DFT results

InBiPI, sheet by HSE (remark: doubtful: the gap is so narrow that the bands may be crossed or inverted) => calculated Eg 0.06 eV